Computed values

Si(100)-(2×1), with one H on each dimer atom, reaction EtOH → OEt* + H* (by O-H scission, opening one of the surface's Si-Si bonds; EtOH = ethanol), 1.18 nm² cell by rev-vdW-DF2//r2SCAN+rVV10 (remark: not checked against measurements) → reaction energy from the separated reactants to the adsorbed products -0.88 eV
surface reaction Sc(CH3)Cl2* + H* ⟶ ScCl2* + CH4* on the Al/Sc-terminated Al3Sc(111) slab by r2SCAN+rVV10//rev-vdW-DF2 (remark: this method puts whole depositions too far uphill) → reaction energy at infinite separation of the adsorbed species 0.07 eV
the reaction Pt(cyclo[CH2CH2CHCHCH2CHCHCH])(CH3)2* → Pt(CH3)2* + cyclo[CH2CH2CHCHCH2CHCHCH]* on Si-terminated PtSi(011) (axes b < a < c) by r2SCAN+rVV10//rev-vdW-DF2 (remark: this method puts whole depositions too far uphill; a pose with a barely broken bond is lower; the surface itself rearranges) → reaction energy at infinite separation of the adsorbed species -1.10 eV
amorphous SiO2 with 4.1 OH per nm², reaction O-[C3H9Si]* + Si2Cl6 → O-Si(SiCl3)Cl2* + [C3H9Si]Cl at a full inhibitor layer of (dimethylamino)trimethylsilane (bound by SiMe3(NMe2) + H* → SiC3H9* + C2H7N; 2.8 per nm²), less one molecule per cell,, 1.45 nm² cell by rev-vdW-DF2//r2SCAN+rVV10 (remark: not checked against measurements; one patch of a glass that a learned potential made; the slab has a lower form) → reaction energy from the separated reactants to the adsorbed products 0.43 eV, energy of the separated products relative to the separated reactants 0.25 eV
loss of hydrogen from SiH2N(C(CH3)(NCH3))(CH3)* to form SiHN(C(CH3)(NCH3))(CH3)* and H* on the Si-terminated (111) facet of NiSi2 by optB88-vdW//rev-vdW-DF2 (remark: not checked against measurements) → reaction energy at infinite separation of the adsorbed species 0.01 eV
reaction MoH2Cp2* + H* → MoH2(Cp)* + CpH* on Mo/N-terminated β-Mo2N(001) by r2SCAN+rVV10//rev-vdW-DF2 (remark: this method puts whole depositions too far uphill) → reaction energy at infinite separation of the adsorbed species -0.56 eV
the reaction CH3OH* → CH2OH* + H* on Mo(110) precovered with 6.2 Br per nm², 1.12 nm² cell by RPBE//rev-vdW-DF2 (remark: not checked against measurements) → reaction energy at infinite separation of the adsorbed species 0.28 eV
reaction RuO(chd)* → Ru(chd)* + O* on Ru(10-11), chd: 1,3-cyclohexadiene by optB88-vdW//rev-vdW-DF2 (remark: this method puts whole depositions too far uphill) → reaction energy at infinite separation of the adsorbed species -0.33 eV
the reaction BOCH(CH2N(CH3)2)(CH3)* → dmap* + B* on Ni(111), dmap: 1-dimethylamino-2-propoxide by RPBE//rev-vdW-DF2 (remark: not checked against measurements) → reaction energy at infinite separation of the adsorbed species 1.71 eV
CH3C(CH)CH3_ad → CH3C(C)CH3_ad + H_ad on Al-terminated γ-TiAl (110) by r2SCAN+rVV10//rev-vdW-DF2 (remark: not checked against measurements; the slab's lower magnetic state isn't used) → reaction energy at infinite separation of the adsorbed species -0.51 eV
amorphous WO3, OH coverage 4.1 nm⁻² (native WOx model), reaction O-H* + Hf(NMe2)4 → O-Hf(NMe2)3* + HNMe2 (Hf(NMe2)4 = tetrakis(dimethylamido)hafnium) at a full inhibitor layer of (dimethylamino)trimethylsilane (bound by SiMe3(NMe2) + H* → SiC3H9* + C2H7N; 2.7 per nm²), 1.46 nm² supercell by optB88-vdW//r2SCAN+rVV10 (remark: not checked against measurements; a surface atom is drawn up, over an unknown barrier; one patch of a glass that a learned potential made) → reaction energy from the separated reactants to the adsorbed products 0.33 eV, energy of the separated products relative to the separated reactants 1.23 eV
AlN(0001), with NH2 on three in four of the top Al atoms and NH3 on the rest, reaction N-H* + Hf(NMe2)4 → N-Hf(NMe2)3* + HNMe2 (Hf(NMe2)4 = tetrakis(dimethylamido)hafnium), 1.00 nm² cell by optB88-vdW//r2SCAN+rVV10 (remark: not checked against measurements; includes a surface proton's move; the polar slab has an unscreened field) → energy of the separated products relative to the separated reactants -1.22 eV
TiCl4* + SiI3* → TiCl3* + SiClI3* on C54-TiSi2(111) (Si termination) by r2SCAN+rVV10//rev-vdW-DF2 (remark: this method puts whole depositions too far uphill) → reaction energy at infinite separation of the adsorbed species 0.82 eV
Al(CH3CH(CH2)CH3)2Cl* → Al(CH3CH(CH2)CH3)2* + Cl* on the Al-terminated RuAl(100) surface by RPBE//rev-vdW-DF2 (remark: this method puts whole depositions too far uphill) → reaction energy at infinite separation of the adsorbed species 0.26 eV
*Al(CH3)3Cl → *Al(CH3)2Cl + *CH3 on the Al-terminated (110) facet of Al3Ti by RPBE//rev-vdW-DF2 (remark: this method puts whole depositions too far uphill; an adsorbate has partly split) → reaction energy at infinite separation of the adsorbed species -0.13 eV
Al(CH3)2Cl + TaCl5 → Al(CH3)2Cl2 + TaCl4 reaction with all species adsorbed on Al-terminated Al3Ta(110) by RPBE//rev-vdW-DF2 (remark: this method puts whole depositions too far uphill; the program warned about an electronic state) → reaction energy at infinite separation of the adsorbed species -0.94 eV
the reaction Mo(N(CH3)2)* → Mo(CH3NCH2)* + H* on Si-terminated hexagonal MoSi2(10-11) by optB88-vdW//rev-vdW-DF2 (remark: this method puts whole depositions too far uphill) → reaction energy at infinite separation of the adsorbed species 0.22 eV
the reaction AlH(N(CH3)3)* → Al(N(CH3)3)* + H* on Al/Ni-terminated NiAl(110) by RPBE//rev-vdW-DF2 (remark: this method puts whole depositions too far uphill) → reaction energy at infinite separation of the adsorbed species 0.01 eV
Co(0001) (clean surface), reaction Hf(NMe2)4 → C8H23HfN4* + H* (by C-H scission; Hf(NMe2)4 = tetrakis(dimethylamido)hafnium) at a full inhibitor layer of acetic acid (bound by AcOH → C2H3O2* + ½ H2; 6.8 per nm²), less one molecule per cell,, 1.47 nm² supercell by optB88-vdW//r2SCAN+rVV10 (remark: not checked against measurements; a product has no bond to the surface, and might desorb) → reaction energy from the separated reactants to the adsorbed products -0.09 eV
Nb(110) with a terrace Cl coverage of 0.8 nm⁻², etch step *NbO + *Cl → NbOCl(g) (the Nb is an adatom, and takes Cl from the terrace), 1.23 nm² surface cell by rev-vdW-DF2//r2SCAN+rVV10 (remark: not checked against measurements; its electronic state is in doubt; the open-shell product is less sure) → reaction energy including product desorption 5.57 eV
clean InN(10-10), reaction Be (adatom) + In (top layer) → Be (top layer) + In (adatom) (an adatom's exchange into the top layer), 1.61 nm² cell by rev-vdW-DF2//r2SCAN+rVV10 (remark: not checked against measurements; a carrier lies partly on the slab's underside) → E_rxn -1.57 eV
the reaction MoO2Cl2* → MoO2Cl* + Cl* on Si-terminated Mo3Si(110) by r2SCAN+rVV10//rev-vdW-DF2 (remark: this method puts whole depositions too far uphill) → reaction energy at infinite separation of the adsorbed species -0.15 eV
hydrogen transfer from adsorbed CH3C to the Si-terminated TiSi(210) surface (b < c < a setting) to form adsorbed CH2C by optB88-vdW//rev-vdW-DF2 (remark: not checked against measurements) → reaction energy at infinite separation of the adsorbed species 0.32 eV
the reaction AlH2Cl* → AlH2* + Cl* on Al/Ir-terminated IrAl(110) by r2SCAN+rVV10//rev-vdW-DF2 (remark: this method puts whole depositions too far uphill; a bond is so stretched that an adsorbate may be little more than its pieces) → reaction energy at infinite separation of the adsorbed species 0.98 eV